Calculated properties

RS-DDH run on α-V2O5 [Pmmn], Ni substituting for V, 1 in 8 finished: theoretical largest energy gap near the Fermi level = 2.565 eV, theoretical gap between the highest occupied and lowest unoccupied levels = 2.565 eV, net spin magnetic moment per cell = 1 μ_B, maximum site-projected spin moment = 0.941 μ_B; vs lab value: undoped V2O5 (Pmmn): band gap 2.23 eV